First-principles data

Task: estimate the r2SCAN+rVV10 result for zinc telluride (space group Pa-3).
Answer: density 6.18 g/cm³, energy above competing phases 105 meV/atom and cohesive energy 2.52 eV/atom
Experiment gives ZnTe (F-43m) a density of 5.636 g/cm³ (300 K) and a cohesive energy of 2.25 eV per atom (298 K).

Q: What does r2SCAN meta-GGA give for Mg29Hf6BiN4 (space group P3m1) (no spin)?
A: The density is 4.11 g/cm³, the cohesive energy is 3.11 eV/atom and the states at Fermi level is 0.369 per eV per atom.

Task: estimate the r2SCAN meta-GGA result for Ba5Sb2O2 (space group P4/mmm).
Answer: density 5.27 g/cm³, energy above competing phases 38 meV/atom and cohesive energy 4.30 eV/atom

Task: estimate the r2SCAN meta-GGA result for Fe5Co4Si (space group R-3m).
Answer: density 8.05 g/cm³, energy above competing phases 11 meV/atom, cohesive energy 4.95 eV/atom and states at Fermi level 0.20 per eV per atom

Task: estimate the r2SCAN meta-GGA result for ScHf8TiN12 (space group Cm).
Answer: density 10.88 g/cm³, energy above competing phases 37 meV/atom, cohesive energy 7.22 eV/atom and states at Fermi level 0.21 per eV per atom

Task: estimate the r2SCAN meta-GGA result for Hf3Tl2CN (space group P21/m).
Answer: density 13.29 g/cm³, cohesive energy 5.97 eV/atom and states at Fermi level 0.267 per eV per atom

Task: estimate the r2SCAN meta-GGA result for Ti5O9 (space group Cm).
Answer: density 4.04 g/cm³, cohesive energy 6.73 eV/atom and states at Fermi level 0.23 per eV per atom
Experiment gives Ti5O9 (triclinic, P-1) a density of 4.31 g/cm³ (X-ray density) and a cohesive energy of 6.5731 eV per atom (0 K).

Q: What does r2SCAN+rVV10 give for MnSn3O8 (space group Cmmm)?
A: The density is 6.62 g/cm³, the energy above competing phases is 39 meV/atom and the cohesive energy is 5.00 eV/atom.

Task: estimate the r2SCAN meta-GGA result for SmYV2O6 (space group P21/m).
Answer: density 6.37 g/cm³ and energy above competing phases -2 meV/atom

Q: What does r2SCAN+rVV10 give for magnesium metagermanate (space group Pnma)?
A: The density is 4.50 g/cm³, the energy above competing phases is 13 meV/atom and the cohesive energy is 5.28 eV/atom.
Experimentally, MgGeO3 (ilmenite, R-3) has a density of 4.97 g/cm³.

Q: What does r2SCAN meta-GGA give for W2As3 (space group C2/m)?
A: The density is 11.26 g/cm³, the energy above competing phases is -40 meV/atom, the cohesive energy is 5.01 eV/atom and the states at Fermi level is 0.33 per eV per atom.

Task: estimate the r2SCAN meta-GGA result for CsTa6W3Si18N36 (space group P-6m2).
Answer: density 5.29 g/cm³, energy above competing phases 50 meV/atom, cohesive energy 6.29 eV/atom and states at Fermi level 0.11 per eV per atom

Q: What does r2SCANh give for Zn15Sn8GeSi8P32 (space group P-4)?
A: The density is 4.01 g/cm³ and the energy above competing phases is 41 meV/atom.

Q: What does r2SCAN meta-GGA give for SnGe2O4 (space group P42/mbc)?
A: The density is 5.16 g/cm³, the energy above competing phases is 142 meV/atom and the cohesive energy is 4.64 eV/atom.

Task: estimate the r2SCAN+rVV10 result for La32BTe23 (space group I-4).
Answer: density 7.01 g/cm³, energy above competing phases 48 meV/atom, cohesive energy 5.04 eV/atom and states at Fermi level 0.46 per eV per atom

Task: estimate the r2SCAN meta-GGA result for Ba2LuSi2O2S4F3 (space group P4/mmm).
Answer: density 3.78 g/cm³, energy above competing phases 173 meV/atom and cohesive energy 5.36 eV/atom

Q: What does r2SCAN+rVV10 give for Ca3Ni3Bi4 (space group I-43d)?
A: The density is 8.06 g/cm³, the energy above competing phases is 148 meV/atom, the cohesive energy is 3.57 eV/atom and the states at Fermi level is 0.75 per eV per atom.

Q: What does r2SCAN+D4 give for Bi2Sb2Te7 (space group R-3m)?
A: The density is 6.96 g/cm³ and the states at Fermi level is 0.407 per eV per atom.

Q: What does r2SCAN meta-GGA give for CoAlO2 (space group R-3m)?
A: The density is 4.94 g/cm³, the cohesive energy is 5.67 eV/atom and the states at Fermi level is 0.19 per eV per atom.

Q: What does r2SCAN meta-GGA give for Ti10Ge7 (space group P-31m)?
A: The density is 6.05 g/cm³, the energy above competing phases is 5 meV/atom, the cohesive energy is 5.08 eV/atom and the states at Fermi level is 0.55 per eV per atom.

Task: estimate the r2SCAN meta-GGA result for SrLaInS4 (space group Pnma).
Answer: density 4.55 g/cm³, energy above competing phases 43 meV/atom and cohesive energy 4.71 eV/atom

Q: What does r2SCAN+rVV10 give for TaV3Se8 (space group P-6m2)?
A: The density is 6.37 g/cm³, the energy above competing phases is 29 meV/atom, the cohesive energy is 4.60 eV/atom and the states at Fermi level is 0.15 per eV per atom.

Q: What does r2SCAN meta-GGA give for NdFeB4 (space group Pbam)?
A: The density is 6.52 g/cm³, the energy above competing phases is 78 meV/atom and the states at Fermi level is 0.24 per eV per atom.

Task: estimate the r2SCAN+rVV10 result for Sr2BiI (space group I41/amd).
Answer: density 5.37 g/cm³, energy above competing phases -6 meV/atom and cohesive energy 3.45 eV/atom